Within r2SCAN, Hf4AuSi4 (hafnium gold silicide) (C2/m, no. 12) is found to have a plasma frequency of 3.19 eV, a root-mean-square Fermi velocity of 4.29 ×10⁵ m/s, a product of electrical resistivity ρ and carrier mean free path λ of 22.8 ×10⁻¹⁶ Ω m², an ωp,min of 3.03 eV, an ωp,max of 3.40 eV and a figure of merit ρλ along the optimal transport axis of 20.9 ×10⁻¹⁶ Ω m².